Simulation summary

| compound | space group | system | functional | remark | result |
|---|---|---|---|---|---|
| cubic TaC | Fm-3m, #225 | Feᵢ center | optB86b-vdW on r²SCAN geometries | not checked against measurements | Fe defect formation energy (reference: elemental bulk Fe) 5.12 eV |
| a-Ga-Zn-O (cation ratio Ga:Zn = 5:1) | - | O atom (bonded to 4 Ga; 3.60 Å from the defect) at two interstitial H from a split H2 (charge 0; as one H on metal and a hydroxyl; the metals nearest to either H are Ga at 1.6 Å, Ga at 2.4 Å, Ga at 2.5 Å, Zn at 2.8 Å and Ga at 3.0 Å) | r²SCAN | such values missed their lab check; a learned potential made the glass | nuclear quadrupole coupling constant C_Q of ¹⁷O 3.40 MHz; electric field gradient asymmetry parameter 0.58 |
| sphalerite ZnSe | - | V_Se center, charge 0, atom: Zn with 3 Se at 2.38 Å, 3.0 Å from the defect | r²SCAN ΔSCF | such values missed their lab check, which had only other elements | Zn 2p binding energy shift with respect to the pristine bulk 0.57 eV; Zn 2p BE shift due to initial-state effects, relative to the perfect lattice 0.55 eV; final-state contribution to the Zn 2p core-level shift relative to the perfect crystal 0.02 eV |
| Mn_4/ZnO(10-10) (wurtzite, bare surface) | - | - | r²SCAN+rVV10 | this method missed its lab check; reactions weren't searched for, so a lower one may exist | energy of the surface-bond-breaking configuration relative to the lowest-energy intact configuration -0.52 eV |
| diamond cubic Si | Fd-3m, #227 | Cᵢ–In_Si pair, net spin moment: 1 μB for charge 0, 0 μB for charge -1 | HISS | from an extrapolated curve; such barriers missed their lab check, and real ones can be far lower | classical barrier for hole capture at charge state -1 (configuration-coordinate diagram) 1.62 eV |
| Co4 cluster on a (101)-oriented α-cristobalite SiO₂ substrate with a surface density of 4.9 Si-H/nm² | - | most stable cluster geometry obtained, surface reaction not included | HSE06+D3(BJ)//r²SCAN+rVV10 | the same calculation in r2SCAN+rVV10 missed its lab check; rests on an intact structure that is metastable against reacting with the surface | cluster binding energy per atom vs. separated adatoms on the surface (positive = bound) 1.48 eV; Eb = (E_slab + n E_atom − E_cluster/slab)/n 1.55 eV; dissociation energy into adsorbed 2-atom and 2-atom clusters 2.21 eV |
| gas-phase protolysis Si(CH3)(N(CH3)2)(NH2)2 + NH3 → Si(N(CH3)2)(NH2)3 + CH4 | - | - | PBE0-D3(BJ)//ωB97X-D3(BJ) | the same calculation in ωB97M-V missed its lab check on activation energies | ΔH‡(298 K) relative to separated reactants on the singlet surface 171.5 kJ mol⁻¹ |
| Cl-passivated Ge(110) | - | reaction PH3(g) + Cl* → PH2* + HCl(g) (exchange with a surface group; the two bonds swap partners) at a surface Ge atom, lateral cell area of 1.36 nm² | transition-state theory on rev-vdW-DF2//r²SCAN+rVV10 | not checked against measurements; includes the strain of a crowded layer | log₁₀ of the rate of crossing the barrier from the gas, per free site, in s⁻¹, at p = 1 Torr and T = 300 °C -14.1; log₁₀ of the rate of crossing the barrier from the gas, per free site, in s⁻¹, at p = 1 Torr and T = 400 °C -11.8; log₁₀ of the rate of crossing the barrier from the gas, per free site, in s⁻¹, at p = 1 Torr and T = 500 °C -10.0; log10(k/s⁻¹) from the adsorbed state at 300 °C -7.9; log10(k/s⁻¹) from the adsorbed state at 400 °C -5.3; log10(k/s⁻¹) from the adsorbed state at 500 °C -3.4 |
| HF₂⁻-mediated scission of the Si–Sb bond in Si(OH)₃–SbH₂ in water (Si:Sb cluster model) | - | associative pathway, 3 additional explicit waters, etchant concentration 1 mol/L | ωB97M-V/SMD//B3LYP-D4 | this method missed its lab check | ΔEel(separated reactants → reactant complex) -50.1 kJ mol⁻¹; electronic energy of TS1 (Si–F bond formation) relative to the isolated reactants -20.8 kJ mol⁻¹; electronic energy change from the separated reactants to the first intermediate (adduct) -40.9 kJ mol⁻¹; Eel(TS2, Si–Sb cleavage) − Eel(separated reactants) -43.8 kJ mol⁻¹; electronic energy ΔE of intermediate 2 (after bond scission, with a new group bound to the centre) referenced to the free reactants -74.2 kJ mol⁻¹; electronic energy of the third saddle point (H transfer) relative to the separated-reactant limit -54.8 kJ mol⁻¹ |
| 4H-SiC(0001), with one H on each top Si atom, after replacing 6.1 H per nm² by Br | - | removal of one surface atom as CBr4(g), 0.98 nm² cell | RPBE//r²SCAN+rVV10 | not checked against measurements; an upper bound; on the hexagonally stacked one of this polytype's two terraces | removal energy at the easiest site found, with any ligands taken from the surface 11.35 eV |
| gaseous GeMe3(NSi2H6) | - | name: (disilylamino)trimethylgermane | binary-encounter-Bethe (BEB) theory on G0W0 levels//ωB97X-D3(BJ) | not checked against measurements | total electron impact ionisation cross-section at 10 eV 0.0874 Å²; total electron impact ionisation cross-section at 12 eV 0.682 Å²; total electron impact ionisation cross-section at 15 eV 3.41 Å²; total electron impact ionisation cross-section at 20 eV 9.44 Å²; total electron impact ionisation cross-section at 30 eV 17.6 Å²; total electron impact ionisation cross-section at 50 eV 23.3 Å² |
| tetragonal Ti₂CN | I4₁/amd, #141 | H diffusing interstitially, slowest diffusion direction, in the (001) plane, tunneling neglected | RPBE + harmonic transition-state theory on rescaled r²SCAN geometries and vibrations | not checked against measurements; most of the impurity would be trapped at vacancies, so a measured diffusivity would be lower | log10 of the diffusion pre-exponential factor D0 (m²/s) at 400 °C -6.4 |
| clean GaN(10-10) apart from one In atom occupying the nearest like top-layer site not bonded to the site | - | reaction CH3* + H* → CH4(g) (recombinative desorption) at two bonded surface atoms (Ga-CH3 and N-H), lateral cell area of 1.32 nm² | r²SCAN+rVV10 | - | zero-point energy correction to the activation energy -0.15 eV; change in zero-point energy on reaction to the separated products -0.08 eV |
| hydroxylated (111) surface of MgO bearing 13.1 bridging OH groups per nm², following replacement of 1.1 of these groups per nm² with fluorine | - | reaction OH(surface) + HF(g) → F(surface) + H2O(g), A = 0.92 nm² per surface cell | (RPA+rSE)@PBEsol//r²SCAN+rVV10 | not checked against measurements | mean energy change of the reaction on going from zero to this coverage -0.93 eV |
| a-In-Zn-O (cation ratio In:Zn = 1:5) | - | Zn atom (bonded to 3 O; to 4 O without the defect; 1.75 Å from the defect) at an O vacancy (charge 0; the missing O was bonded to 1 In and 3 Zn; nearest metals Zn at 1.7 Å, In at 1.8 Å, Zn at 2.1 Å, Zn at 2.2 Å and Zn at 3.2 Å) | HSE06 on r²SCAN geometries | such values missed their lab check; a learned potential made the glass; includes a lasting rearrangement of the glass | ⁶⁷Zn quadrupolar coupling constant C_Q -15.9 MHz |
| a-In-Ga-O (cation ratio In:Ga = 2:1) | - | O atom (bonded to 3 In and 1 Ga; 2.71 Å from the defect) at interstitial H (charge -1; as H on metal; nearest metals Ga at 1.7 Å, In at 2.2 Å, In at 2.8 Å, Ga at 2.9 Å and Ga at 3.1 Å) | HSE06 on r²SCAN geometries | such values missed their lab check; a learned potential made the glass; the structure isn't a minimum in HSE06; usually not the lowest form at this charge | nuclear quadrupole coupling constant C_Q of ¹⁷O -3.34 MHz |
| hydroxylated alpha-Al₂O₃ (0001) carrying 15.3 × 10¹⁴ bridging OH/cm² | - | band of the bend of OH bonded to two Al (mixed with the rock of CH3 bonded to Al; the 2nd highest in wavenumber of 3 such; 2 modes per cell) at the reacting site after the step O-SiMe3* + Al2Me6 → O-Al2Me5* + SiMe4 (earlier: SiMe3(NMe2) binds at O-H and loses NMe2 as HNMe2), A_cell = 1.4 nm² | r²SCAN+rVV10 | the product may have lower forms; less sure, as it couples to atoms that were held | assigned motion's contribution to the vibrational band 76 % |
| Al- and W-codoped o-HfO₂ (Pca2₁), Al at 6.25% and W at 3.12% of the cation sublattice | - | zero external stress, random alloy modelled by one Hf₂₉Al₂WO₆₄ SQS | r²SCAN | - | average clamped static dielectric constant 24.5; static dielectric tensor component ε11 at fixed strain, with 1 along the long axis a 19.4; ε22^S (static) 27.0; static relative permittivity εr along the polar c-axis at constant strain 27.0 |
| cyclopentadienyl adlayer on Al-terminated NiAl(100) | - | lateral cell area: 1.49 nm² | rev-vdW-DF2 | not checked against measurements | ΔEf per adsorbate at 4.7 nm^-2 vs. CH₄(g) and H₂(g), mean 4.94 eV |
| unmodified iridium (111) | - | ordered monolayer of the phosphonic acid C18H39O3P (R-PO(OH)2 → RPO3* + H2, R = octadecyl), areal density 4.49 nm⁻², 2-molecule supercell | r²SCAN+rVV10 on rev-vdW-DF2 geometries | this kind of calculation missed its lab check; such changes were mostly too negative | overlayer-induced change in work function ΔW -1.71 eV |
| gaseous CuCp(CNMe) | - | name: (cyclopentadienyl)(methyl isocyanide)copper | binary-encounter-Bethe (BEB) theory on G0W0 levels//ωB97X-D3(BJ) | not checked against measurements | Maxwell-averaged electron ionisation rate coefficient ⟨σv⟩ at Te = 2 eV 1.3e-15 m³/s; Maxwell-averaged electron ionisation rate coefficient ⟨σv⟩ at Te = 3 eV 7.2e-15 m³/s; Maxwell-averaged electron ionisation rate coefficient ⟨σv⟩ at Te = 5 eV 3.6e-14 m³/s; Maxwell-averaged electron ionisation rate coefficient ⟨σv⟩ at Te = 10 eV 1.7e-13 m³/s |
| hexagonal Pd₂Si | P-62m, #189 | Fe₂P-type crystal, [10-10] tensile test, cell otherwise free to relax | RPBE | past the first instability in r2SCAN | Cauchy stress at 20% tensile strain 10.2 GPa; Cauchy stress at 22.5% tensile strain 10.4 GPa; Cauchy stress at 25% tensile strain 10.5 GPa; Cauchy stress at 27.5% tensile strain 10.6 GPa |
| m-HfO₂ | - | Agᵢ center, charge +2, spin 1/2, about Ci symmetry, nucleus: O with 3 Hf at 2.02 to 2.13 Å, 4.68 Å from the atom with the most spin, mean of 2 alike | DD-PBE0 on HSE06 geometries | - | ¹⁷O hyperfine coupling (Axx + Ayy + Azz)/3 -1.49 MHz; anisotropic ¹⁷O hyperfine coupling constant b (A∥ = a + 2b) -1.12 MHz; ¹⁷O NQCC -0.78 MHz; net unpaired spin inside the atomic Voronoi polyhedron 0.006 electrons |
| thermal ALD of RuAl on Al/Ru-terminated RuAl(110) from Ru(acac)2(CO)2, then Al(CH3)3 | - | doses: 10 Pa for 2 s then 100 Pa for 10 s, with 5 s purges, acac: acetylacetonate | a mean-field microkinetic model on rev-vdW-DF2 (worse than guessing on published processes) | this model missed its lab check; the model has no sink for the precursor's carbon, so any that stays limits growth; no growth of RuAl, with solid C favoured; that may be false, as this functional puts deposition too far uphill; not yet steady | net areal density of Al atoms added per cycle at 300 °C 0.016 atoms/nm²; net areal density of Ru atoms added per cycle at 300 °C 0.00 atoms/nm² |